Simulation summary

Formula	Case	Functional	Remark	Result
P substituting for Al at the coincidence interface of Al3Sc(111) with Ta-terminated WC-type TaN(0001)	one solute atom per 0.87 nm², matched at 1:4 surface cells, rotated by 0°, TaN strained by -1.6% and -1.6%	r2SCAN	not checked against measurements; an idealized interface, with no sites tried inside the TaN; the host has moments that may be an artifact; the conductor would break within itself first	free-surface segregation energy from a substitutional site in bulk Al3Sc (negative if bound) (solute on the Al3Sc fracture surface) -1.25 eV
Cl substituting for Al at the metastable form of the coincidence interface of Al3Sc(111) with N-terminated wurtzite AlN(000-1)	1 solute per 1.16 nm², 4:13 surface unit cell match, twist angle 13.9°, AlN strain 3.2% and 3.2%	r2SCAN	not checked against measurements; an idealized interface, with no sites tried inside the AlN; the clean interface may be only metastable; the fracture surfaces are metastable; the conductor would break within itself first	free-surface segregation energy from a substitutional site in bulk Al3Sc (negative if bound) (solute on the Al3Sc fracture surface) -4.82 eV
Mn substitution for Sc at the coincidence-lattice interface between Al$_3$Sc(111) and O-terminated α-quartz SiO$_2$(0001)	1 solute per 0.87 nm², 3:4 surface unit cell match, twist angle 30°, SiO$_2$ strain 1.7% and 1.7%	r2SCAN	not checked against measurements; an idealized interface, with no sites tried inside the SiO2; the partner has distorted; a lower structure may exist; the conductor would break within itself first; the fracture surfaces are metastable; the bare oxygen-rich face may have a lower form	free-surface segregation energy from a substitutional site in bulk Al3Sc (negative if bound) (solute on the Al3Sc fracture surface) -0.96 eV
S_Sc substitutional defect at the coincidence-site interface of Al$_3$Sc(111) and TiN(111), the latter Ti-terminated	1 solute per 0.87 nm², 1:4 surface unit cell match, twist angle 0°, TiN strain -3.4% and -3.4%	r2SCAN	not checked against measurements; an idealized interface, with no sites tried inside the TiN; the conductor would break within itself first	free-surface segregation energy from a substitutional site in bulk Al3Sc (negative if bound) (solute on the TiN fracture surface) -3.72 eV
Al substituting for Sc at the coincidence interface of Al3Sc(111) with Si-terminated 3C-SiC(111)	one antisite atom per 1.16 nm², matched at 4:13 surface cells, rotated by 13.9°, SiC strained by 4.1% and 4.1%	r2SCAN	not checked against measurements; an idealized interface, with no sites tried inside the SiC; the conductor would break within itself first	free-surface segregation energy from a substitutional site in bulk Al3Sc (negative if bound) (antisite atom on the Al3Sc fracture surface) -0.96 eV